First-principles data

r²SCAN+D3(BJ) gives Sn substituting for Ti in ZrTiTe4 (P2/m) (1 in 4) a unit cell dimension a of 6.621 angstrom, a unit cell dimension b of 3.946 angstrom, a lattice parameter c of 6.843 angstrom, an average nearest-neighbor distance at the 6-coordinate dopant site of 2.975 angstrom and a relative change in volume per atom of 3.143 %.
DFT (r2SCAN) gives TiMnIrSn (F-43m) a unit cell dimension a of 6.195 angstrom, a density of 11.56 g/cm3, a ⟨dNN⟩ of 2.682 angstrom and a shortest interatomic distance of 2.682 angstrom.
hybrid DFT (HSE06) predicts that a Zn-on-Mg substitution (Zn_Mg) (4-fold site) in low-pressure magnesium boron nitride (doped with 16.7% zinc) has a unit cell dimension a of 3.524 angstrom, a lattice parameter c of 15.95 angstrom, an average nearest-neighbor distance at the 4-coordinate dopant site of 2.089 angstrom and a relative change in volume per atom of -0.935 %.
DFT (r2SCAN) predicts that a two-dimensional crystal of TaGeTe4 has a unit cell dimension a of 3.850 angstrom, a unit cell dimension b of 10.94 angstrom and an out-of-plane distance between the outermost atoms of 7.223 angstrom.